Computed values

1. an O vacancy near the interface of amorphous HfO2 on amorphous InGa3Zn2O8, 6.3 Å into the amorphous InGa3Zn2O8 from interface 1, at a site bonded to 2 Ga + 1 In: DFT-r2SCAN (remark: one site in one model; the glass itself may hold the carrier; a nearby site is lower; a lower state of another sort isn't counted; a lower structure may be missing; the same calculation in HSE06 missed its lab check) transition level above valence band of amorphous InGa3Zn2O8 (+2/0) 1.19 eV